Crystal  System  Method  Remark  Segregation energy from a substitutional site in bulk Cu (negative if bound) (most stable site) [eV]
Sb at the Σ5 (310)[001] symmetric tilt grain boundary in fcc Cu  one solute atom per 0.81 nm²  RPBE  the same calculation in r2SCAN missed its lab check  -0.83